First-principles data

Formula; Case; Functional; Remark; sum of the two in-plane components of the infrared intensity per cell [km/mol]
a-InGaZnO₄ terminated by OH at an areal density of 6.9 nm⁻²; band of the O-H stretch of OH bonded to Al and Zn (one mode per cell) at the reacting site after the step O-AlCl2* + H2O → O-AlCl(OH)* + HCl (earlier: AlCl3 monomer binds at O-H and loses Cl as HCl), 1.2 nm² cell; PBEsol; "not checked against measurements; one small patch, and a learned potential made the glass; the product may have lower forms; rough, from few k-points"; 130